We ran PBE on Zn$_2$CdO$_3$ [P3m1, no. 156] and found that its heat of formation is -1.3 eV/atom.
When Al$_2$Mo$_3$Ti$_3$C$_4$ [P3m1, no. 156] is calculated with LAK, the density of states N(E) averaged over approximately E$_F$ ± 0.4 eV is 0.402 states/eV per atom.
When Cu4In3AlO8 [P2/m] (at 2 GPa) is calculated with WC (remark: doubtful), the harmonic average of the effective mass of holes over crystal directions is 1.465 m_e.
When Ga$_2$InP$_3$ [P3m1, no. 156] is calculated with PBEsol, the atomic volume is 22 Å³/atom.
We ran PET-MAD-S 1.6 (machine-learned potential) on B2 AlIr [Pm-3m, no. 221] and found that its polycrystalline shear modulus in the Voigt-Reuss-Hill approximation is 117.8 GPa, its Young's modulus (Voigt–Reuss–Hill average) is 296.0 GPa, its elastic modulus C$_{11}$ is 332.1 GPa, its elastic modulus C$_{12}$ is 136.9 GPa and its elastic modulus C$_{44}$ is 133.7 GPa.
When AlGaInP$_3$ [Cm, no. 8] (under 2 GPa pressure) is calculated with PBEsol+D3(BJ), the theoretical band gap is 1.4 eV.
We ran EAM (force field) on NiFe$_7$ [Im-3m, no. 229] (-1.6% isotropic strain within the (111) plane) and found that its strain energy is 8.200 meV atom⁻¹ and its direction-averaged in-plane stress σ$_{ip}$ (positive for tension) is -7.315 GPa.
We ran r2SCAN on CaZrO3 [Cm] (-0.8% biaxial strain in the (010) plane) and found that its longest Zr–neighbour distance in the first coordination sphere is 2.273 Å and its (010) out-of-plane strain is 0.822 %.
When Sc$_3$BBi [Pm-3m, no. 221] is calculated with LDA, the Voigt-Reuss-Hill Poisson ratio ν$_{VRH}$ is 0.187, the isotropic aggregate V$_P$ is 5.458 km/s, the S-wave velocity of the polycrystalline material is 3.386 km/s and the θ$_D$^el is 415.6 K.
When Ca$_2$SbTaO$_6$ [I4/m, no. 87] (under 2 GPa pressure) is calculated with HSE03, the theoretical minimum direct band gap is 2.373 eV.
We ran HSE06@PBE on ordered In$_{0.75}$Ga$_{0.25}$S [Pm, no. 6] (with the lattice vectors of In$_3$GaSe$_4$) and found that its theoretical band gap is 1.2 eV.
When NbTaSc$_2$O$_8$ [I-4, no. 82] is calculated with MACE-MPA-0+D3(BJ) (machine-learned potential), the softest optical mode frequency at q = 0 (negative if unstable) is 23.43 cm⁻¹.